Computed values

Q: What does r2SCAN give for a freestanding 3.09 nm thick membrane with (10-10) surface orientation, made of hexagonal osmium (Os) (space group #194) (thickness 26 atomic layers, osmium outermost on each face, cut 0.79 Å above the subsurface layer, 300 K, current flow in the [1-210] direction, resolved by atomic-sphere projection) (remark: magnetic here, unlike the bulk, perhaps spuriously; functionals differ widely on its moments)?
A: The ballistic conductance projected onto layer 13 from the top, normalized to the total is 3.2 %.

Task: estimate the r2SCAN result for a freestanding 0.77 nm thick membrane with (100) surface orientation, made of orthorhombic nickel monosilicide (NiSi) (space group #62) (atomic layers: 12, termination: Si on Ni (both surfaces), as-cut outer layer spacing: 0.87 Å, temperature: 300 K, current direction: [010], projection: atomic spheres).
Answer: fraction of the ballistic conductance carried by layer 1 from the top (Si) 5.0 %, fraction of the ballistic conductance carried by layer 2 from the top (Ni) 15.1 %, fraction of the ballistic conductance carried by layer 3 from the top (Ni) 13.6 %, fraction of the ballistic conductance carried by layer 4 from the top (Si) 2.8 %, fraction of the ballistic conductance carried by layer 5 from the top (Si) 2.7 % and fraction of the ballistic conductance carried by layer 6 from the top (Ni) 10.8 %

Task: estimate the PBEsol result for a freestanding 1.22 nm thick membrane with (111) surface orientation, made of cubic cobalt aluminide (CoAl) (space group #221) (15 atomic planes, both outermost planes Al, [10-1] transport at 300 K, from projections onto atom-centered spheres).
Answer: fraction of the ballistic conductance carried by layer 7 from the top (Al) 0.5 % and fraction of the ballistic conductance carried by layer 8 from the top (Co) 8.6 %

Q: What does r2SCAN give for a free-standing 0.72 nm thick (100) film of Cu (space group Fm-3m) (4 atomic layers, 300 K, current along [011], by projection on atomic spheres)?
A: The ballistic conductance projected onto layer 1 from the top, normalized to the total is 24.6 % and the ballistic conductance projected onto layer 2 from the top, normalized to the total is 25.4 %.